Calculated properties

PBEsol + Kubo-Greenwood predicts that random substitution of rhodium by vanadium in Rh (space group Fm-3m) (c = 2.9/100 per lattice site, no phonons, direction-averaged) has a ρ_res of 7.0 μΩ·cm and a ratio of residual resistivity ρ_0 to defect content of 2.4 μΩ cm per % of sites.